Calculated properties

| Formula | Method | Remark | Atomic adsorption energy at the ascending step edge, relative to the free atom (negative if bound) [eV] |
|---|---|---|---|
| lone Au adatom on stepped Ru(0001) at the B step (triangular microfacet) | r2SCAN+rVV10 | this method missed its lab check on metal adatoms; the slab's magnetism may be an artefact | -4.254 |
| single Al adatom at a close-packed step on vicinal W(110) | DFT-PBEsol | the same calculation in r2SCAN+rVV10 missed its lab check on metal adatoms | -5.069 |
| single Ru adatom at an A step (with a square microfacet) of Pd(111) | DFT-PBEsol | the same calculation in r2SCAN+rVV10 missed its lab check on metal adatoms; the adatom is metastable, as it's lower once it enters or rearranges the surface | -5.946 |
| single Ag adatom at an A step (with a square microfacet) of Rh(111) | r2SCAN+rVV10 | this method missed its lab check on metal adatoms; the slab's magnetism may be an artefact | -3.544 |
| single Rh adatom at an A step (with a square microfacet) of Ag(111) | r2SCAN+rVV10 | this method missed its lab check on metal adatoms; the adatom is metastable, as it's lower once it enters or rearranges the surface | -3.824 |
| single Sn adatom at an A step (with a square microfacet) of Cu(111) | DFT-PBEsol | the same calculation in r2SCAN+rVV10 missed its lab check on metal adatoms | -4.632 |
| lone Mn adatom on stepped Mg(0001) at the B step (triangular microfacet) | r2SCAN+rVV10 | this method missed its lab check on metal adatoms | -2.258 |
| a single Ir adatom at a B step (with a triangular microfacet), with Co in every second site of its edge, of Ir(111) | DFT-PBEsol | the same calculation in r2SCAN+rVV10 missed its lab check on metal adatoms; the adatom is metastable, as it's lower once it enters or rearranges the surface; the added element's arrangement is assumed | -7.247 |
| a single Ir adatom at a close-packed step of Pt(100) | RPBE | the same calculation in r2SCAN+rVV10 missed its lab check on metal adatoms; the adatom is metastable, as it's lower once it enters or rearranges the surface; functionals disagree on its spin | -5.299 |
| lone Ag adatom on stepped Zr(0001) at the B step (triangular microfacet) | r2SCAN+rVV10 | this method missed its lab check on metal adatoms; the slab's magnetism may be an artefact | -3.528 |
| lone Pd adatom on stepped Zn(0001) at the B step (triangular microfacet) | RPBE | the same calculation in r2SCAN+rVV10 missed its lab check on metal adatoms; a lower site may have been missed; the adatom is metastable, as it's lower once it enters or rearranges the surface | -3.468 |
| isolated Al adatom at an Ge-alloyed B-type step edge on Al(111) (Ge in alternate edge sites) | RPBE | the same calculation in r2SCAN+rVV10 missed its lab check on metal adatoms; the adatom is metastable, as it's lower once it enters or rearranges the surface; the added element's arrangement is assumed | -2.804 |